First-principles data

When neutral interstitial F ($\mathrm{F_{i}}$) in trigonal GaSnNaF$_6$ in P312 (27-site supercell) is calculated with HSE06 hybrid DFT, the largest atomic shift in the host crystal is 1.951 Å.

We ran OFR2 on a neutral Ge-on-Si antisite (next to 4 Si) in SnGe2Si5 in P-42m (32-atom cell, from the pure elements) (remark: doubtful: it includes the strain energy of another functional's geometry) and found that its energy of formation is 0.0 eV.